Crystal; Symmetry; Functional; Result
Ca2YSn9; P4/mmm; DFT-r2SCAN; formation energy per atom -0.38 eV/atom
Mg2PtZn3; R-3m; DFT-r2SCAN; "ω_p 6.12 eV; rms band velocity at the Fermi level 9.66 ×10⁵ m/s; ρλ 13.1 ×10⁻¹⁶ Ω m²; ω_p,min 5.40 eV; largest principal plasma frequency 6.45 eV; resistivity–mean free path product along the best axis 11.7 ×10⁻¹⁶ Ω m²"
TaVW14; Cmmm; DFT-r2SCAN; "color coordinate L* 79; a* coordinate in CIELAB color space 1; b* 3; CIELAB chroma C* 3"
Sr2RhPd3Ge4; P-4m2; DFT-r2SCAN; "hyperbolic bandwidth 0.00 eV; mean interband ε″ (800–2500 nm) 35"